- (2×1)-reconstructed Si(100) surface with each dimer atom capped by a single H, band of the antisymmetric C-H stretch of CH2 bonded to C and Si (mixed with the antisymmetric C-H stretch of CH2 bonded to two C; one mode per cell) at the reacting site after the step Si-H* + Si(nPr)Cl3 → Si-Si(nPr)Cl2* + HCl, cell area 1.2 nm²: rev-vdW-DF2 (remark: the product may have lower forms) harmonic vibrational frequency 2964 1/cm